In the lab, HAlO2 (boehmite, Cmcm) shows a mean surface energy of 0.5 J/m². At the PBEsol level, the (001) cubic HAlO₂ surface (Pa-3) (film 4.8 angstroms in thickness) shows a surface energy of 0.6 J m-2.
At the PET-OMAD-S (machine-learned potential) level, the (11-20) trigonal LiCuCl₂ surface (P3m1) (film 3.9 angstroms in thickness) shows a surface energy of 0.2 J m-2.